CsAgBr2Cl (space group I4/mmm), Se substituting for Cl, 1 in 6
functional: r2SCAN
unit cell dimension a: 7.644 Å
lattice parameter c: 10.63 Å
d$_{avg}$ (doped site to nearest atom): 2.493 Å
per-atom volume change ΔV/V$_{0}$: -1.891 %